## amorphous mixed oxide of indium, gallium and zinc in the atomic proportions 10:1:1, In atom (neighbours O at 2.15, 2.18, 2.20, 2.20, 2.28 and 2.32 Å; nearest metal In at 3.18 Å; 3.63 Å from the defect) at interstitial H (charge +1; as a hydroxyl; nearest metals In at 2.5 Å, In at 2.6 Å, In at 2.6 Å, In at 2.9 Å and In at 3.1 Å)
LAK on r2SCAN geometries results
remark: such values missed their lab check, which had only other elements; a learned potential made the glass; the sign means little, as η is near 1
QCC C_Q for In-115: -108 MHz
EFG asymmetry parameter η: 0.90

## HfCl4* on Hf/N-terminated HfN(100)
rev-vdW-DF2 results
remark: this method missed its lab check; the program warned about an electronic state
E_ad (negative = bound): -4.36 eV
energy of formation from Hf(s), HCl(g) and H2(g): -9.92 eV

## the aqueous cleavage of the Si-O bond of Si(OH)F2-OH by H3PO4, 3 further explicit waters, etchant at 1 mol/L, associative path
ωB97M-V/C-PCM//B3LYP-D4 results
remark: this method missed its lab check
Gibbs free energy of the product complex relative to the separated reactants at 25 °C: 13.2 kJ mol⁻¹

## aq. H2O2 oxidation of GeH2(SiH3)-SiH3 (Ge-Si bond, SiGe cluster model), 3 further explicit waters, etchant at 1 mol/L, multistep oxidation
PBE0-D3(BJ)/SMD//B3LYP-D4 results
remark: this method missed its lab check; ωB97M-V's barriers for Ge and SiGe are far above those from measured etch rates
effective activation Gibbs energy at 25 °C (maximum rise above the lowest preceding minimum, reactants included): 115.7 kJ mol⁻¹
log10(k_Eyring/s⁻¹) per bond at 25 °C with 1 mol/L etchant: -7.5

## gas-phase reaction GeEt4 + NH3 → GeEt3(NH2) + C2H6
r2SCAN-D4//PBE0-D3(BJ) results
remark: not checked against measurements; the barrier from the reactants' complex may be much higher
one-step enthalpic barrier at 298 K, measured from the isolated reactants: 217.2 kJ mol⁻¹

## reaction CCCHCHCC* → CHCHCC* + C2* on Si/Ti-terminated C54-TiSi2(131) (axes a < b < c)
rev-vdW-DF2 results
remark: the saddle has no imaginary mode on a rigid slab; a much lower path may exist; the saddle is mainly another motion than the bond's breaking
carbon–carbon distance in the transition structure (bond being broken): 2.26 Å
net adsorbate charge at the transition state from Bader analysis: -4.74 e
zero-point energy correction to the forward activation energy: -0.05 eV

## the reaction CCHNHC* → CCHNC* + H* on Ni(111)
optB88-vdW//rev-vdW-DF2 results
remark: not checked against measurements
Δ_rE for separately adsorbed species: 0.06 eV

## +2 charged peroxide defect (self-trapped holes) in amorphous indium gallium zinc oxide (In:Ga:Zn = 1:4:1), on atoms within a few Å of an O site at the top of the valence band, originally bonded to Ga at 1.80 Å, In at 2.07 Å, Zn at 2.09 Å
DFT (r2SCAN) results
remark: a learned potential made the glass; not checked against measurements, and a related check on crystals missed; one site in one model; includes a lasting rearrangement of the glass
(2+/0) transition level below the conduction band: 1.67 eV
(2+/0) transition level above the valence band: 0.11 eV

## Y-doped wurtzite ZnO with Y on 8.33% of cation sites and charge-compensating vacancies on 4.17% of cation sites, stress-free, one quasi-random Zn42Y4O48 cell, single domain
DFT (r2SCAN) results
remark: the same calculation in r2SCAN+rVV10 missed its lab check; uncertain, as one strain is very soft; functionals disagree widely
d33: 12.5 pm/V

## hydroxylated wz-ZnO(0001) slab with a bridging OH surface density of 5.6 nm⁻², reaction O-H* + SiMe3(NMe2) → O-SiMe3* + HNMe2 (SiMe3(NMe2) = (dimethylamino)trimethylsilane), 1.08 nm² cell, gas at 10 Pa
transition-state theory on optB88-vdW//r2SCAN+rVV10 results
remark: r2SCAN+rVV10 missed its lab check on sticking probabilities; a lower path may exist; includes a rearrangement of the surface; the polar slab has an unscreened field; with estimated vibrations
log10 of the rate constant from the adsorbed state in s⁻¹ at 250 °C: 3.8

## otherwise H-covered Ge(110), reaction SiH3CH3(g) → SiH3* + CH3* (dissociative adsorption) at two bonded surface atoms (bare Ge and bare Ge), 1.36 nm² cell
HSE06-D3(BJ)//r2SCAN+rVV10 results
remark: r2SCAN+rVV10 missed its lab check on barriers
E_a (relative to the adsorbed state): 1.65 eV
energy of the transition state above the separated reactants: 1.09 eV
reverse activation energy: 2.78 eV
energetic span of the reaction path (largest rise from any state to a later one): 1.65 eV

## amorphous WO3 with 4.1 OH per nm² (a model of tungsten's native oxide), bis(cyclopentadienyl)dihydridomolybdenum adsorbed, 1.46 nm² cell
r2SCAN+rVV10 results
remark: one patch of a glass that a learned potential made
shortest molybdenum–hydrogen distance, from the molecule to the surface: 2.46 Å
sum of the Bader net atomic charges over the adsorbed molecule: 0.22 e

## (0001) surface of AlN with 3/4 of the first-layer aluminum atoms bonded to NH2 and 1/4 to NH3, etch step *Al + *NH2 + HF(g) + H2O(g) → *Al-F + H2O(g) + NH3(g) (HF turning NH2 into NH3, with H2O as the proton's relay), 1.00 nm² cell
rev-vdW-DF2//r2SCAN+rVV10 results
remark: not checked against measurements; the polar slab has an unscreened field
energy of co-adsorption of both molecules prior to reaction (exothermic negative): -1.02 eV
energy of reaction for infinitely separated reactants and products: -1.66 eV
reaction energy from separated reactants to adsorbed products: 0.35 eV

## alpha-Ga2O3 in R-3c, rhombohedral, H_{O} center
r2SCAN with HSE06 band edges + a hydrogenic model with r2SCAN's band mass results
remark: the host's gap may be too narrow; this method missed its lab check
(+/0) donor level above the valence band: 4.62 eV
(+/0) donor level below the conduction band: 0.02 eV
lab value: Ga2O3 (β, C2/m): defect level below the conduction band = 20 meV (for H, donor)

## isolated neutral Mn–Rh diatomic system, lowest electronic state found
scalar-relativistic r2SCAN results
highest occupied molecular orbital (HOMO) energy at r = 0.6 Å: -3.65 eV
highest occupied molecular orbital (HOMO) energy at r = 0.7 Å: -4.19 eV
highest occupied molecular orbital (HOMO) energy at r = 0.8 Å: -4.28 eV
highest occupied molecular orbital (HOMO) energy at r = 0.9 Å: -4.39 eV
highest occupied molecular orbital (HOMO) energy at r = 1 Å: -3.47 eV
highest occupied molecular orbital (HOMO) energy at r = 1.1 Å: -3.58 eV

## adsorbate-free Co(0001) against model SiOCH (methylated a-SiO2, 2.8 Si-bound CH3 and 1.4 OH per square nanometre), initial uptake of tricarbonyl(trimethylenemethane)ruthenium after the inhibitor bis(dimethylamino)dimethylsilane (100 Pa; a layer with a one-molecule gap in each cell wherever it stays, which leaves Co(0001) and SiOCH with none), precursor at 10 Pa
transition-state theory on optB88-vdW//r2SCAN+rVV10 (no better than guessing on published processes) results
remark: r2SCAN+rVV10 missed its lab check on sticking probabilities; first steps on ideal surfaces, not a film's selectivity; one patch of a glass that a learned potential made; the slab may have a lower form; this approach missed its lab check on selectivity; uptake on Co(0001) may be too high; uptake on SiOCH may be too low
base-10 logarithm of the uptake rate on Co(0001) relative to SiOCH at 150 °C: 8.2